Calculated properties

Task: estimate the HSEsol result for triclinic NiIr7N16 (space group P1, triclinic).
Answer: ρ 12.88 g cm⁻³ and energy relative to competing phases 255 meV/atom

Q: What does r2SCAN give for triclinic PdSi29N40 (space group P1, triclinic) (remark: the magnetic order is undecided)?
A: The net spin moment is 0.03 Bohr magnetons per atom.

Q: What does r2SCAN give for monoclinic Lu2Zr2O7 (space group C2/m, monoclinic)?
A: The ρ is 6.17 g cm⁻³, the energy relative to competing phases is 133 meV/atom and the cohesive energy is 7.31 eV atom⁻¹.

Task: estimate the r2SCAN result for the orthorhombic CaPd5P2 (1 1 0) surface (space group Immm, orthorhombic).
Answer: work function 3.78 eV

Task: estimate the r²SCAN+rVV10 result for tetragonal Ni4Al (space group P4/mmm, tetragonal).
Answer: ρ 8.06 g cm⁻³, energy relative to competing phases 8 meV/atom, cohesive energy 5.00 eV atom⁻¹ and density of states at the Fermi energy 0.69 per eV per atom

Q: What does HSE06 give for orthorhombic PbIn2S4 (space group Pnma, orthorhombic)?
A: The calculated band gap is 2.14 eV.

Q: What does r2SCAN give for K16Na16ZrO3(TeO3)15 (space group P3)?
A: The ρ is 3.69 g cm⁻³, the energy relative to competing phases is 60 meV/atom and the cohesive energy is 3.80 eV atom⁻¹.

Q: What does r²SCAN+rVV10 give for tetragonal Sr5Tl3 (space group I4/mcm, tetragonal) (face: (0 0 1), rich: Sr)?
A: The surface energy of the most stable (001) termination in the Sr-rich limit is 0.39 J/m².

Task: estimate the r²SCAN, with faces that a learned potential relaxed and DFT didn't result for cubic Rh7Ga (space group Fm-3m, cubic) (face: (1 0 0)).
Answer: nanoparticle formation energy ΔEf at a size of 5 nm, using slab models relaxed only with a machine-learned interatomic potential 0.109 eV atom⁻¹

Task: estimate the r2SCAN result for monoclinic Rb8Li8Mg7CoO16 (space group Cm, monoclinic) (remark: the magnetic order is undecided).
Answer: net spin moment 0.07 Bohr magnetons per atom

Task: estimate the r²SCAN+D4 result for TmBiTe3 (space group P21/m).
Answer: mean atomic volume 35.0 Å^3/atom

Q: What does HSE06+D3 give for tetragonal Pb18ZrTiO22 (space group I4, tetragonal)?
A: The calculated band gap is 2.33 eV.